SrAu2Cu [R-3m]; LDA (remark: doubtful: it includes the strain energy of another functional's geometry); formation energy -0.4 eV per atom
NiPt7Cu [Imm2]; SOGGA (remark: doubtful: it includes the strain energy of another functional's geometry); formation energy 0.0 eV per atom
Cd2ZnSeTe2 [I-4m2]; r²SCAN; formation energy -0.6 eV per atom
Rh2Co5RuNi4 [Cm]; PBEsol (remark: doubtful: it relaxed to a cell whose proportions differ from the given one's by over 8%); formation energy 0.1 eV per atom
MgY2Ni [P4/mmm]; HSE06; formation energy -0.3 eV per atom
Ti3VO8 [Immm]; HSE06 (remark: doubtful: it includes the strain energy of another functional's geometry); formation energy -3.1 eV per atom
Ir2Rh2Zn2AlIn [P-42m]; MACE-MPA-0 (machine-learned potential); formation energy -0.4 eV per atom
Ir6Al2B [Fm-3m]; HSE06 (remark: doubtful: it includes the strain energy of another functional's geometry); formation energy -0.5 eV per atom
SnGe3Se3Te [R3m]; r²SCAN; formation energy -0.2 eV per atom
HfTiPd [Pnma]; PBEsol; formation energy -0.4 eV per atom
CaPb2SnTe2S2 [P2/m]; MACE-MPA-0 (machine-learned potential) (remark: doubtful: the cell's symmetry or starting geometry may have kept it from a lower structure); formation energy -0.7 eV per atom
Co3Pt5 [P4/mmm]; PBEsol; formation energy -0.1 eV per atom